Crystal  Case  Functional  Remark  Closest-contact distance r_min from adsorbate O to surface O [Å]  z(Mo, precursor) − z(top heavy atom, undisturbed layer) [Å]  net charge of the adsorbed molecule by Bader charge analysis [e]
amorphous SiO2 with 4.1 OH per nm²  Mo(CO)6 adsorbed on a full inhibitor layer of benzotriazole (bound by benzotriazole + OH* → C6H4N3* + H2O; 2.1 per nm²), less one molecule per cell,, 1.45 nm² cell  r²SCAN+rVV10  one patch of a glass that a learned potential made; the reference layer relaxed to a lower form; the slab has a lower form  2.84  0.6  -0.02